First-principles data

(000-1) face of 4H-SiC with one H on each top C atom, after adsorbing 4.1 HF units per nm², 0.98 nm² slab cell; r²SCAN+rVV10 (remark: a rebuilt layer, which a real surface needn't reach; from a provisional projection; on the hexagonally stacked one of this polytype's two terraces); average ICOHP of the intact Si–C back bonds before surface modification (lifted surface Si bonded to 3 added F): -7.27 eV; avg. intact Si-C back-bond ICOHP (after modification, lifted surface Si bonded to 3 added F): -8.05 eV